In$_2$Te$_3$, free-standing 2D crystal; r²SCAN; formation energy per atom -0.35 eV/atom
Al$_3$Cd$_5$ in Amm2; optB86b-vdW (remark: doubtful: it includes the strain energy of another functional's geometry); formation energy per atom 0.14 eV/atom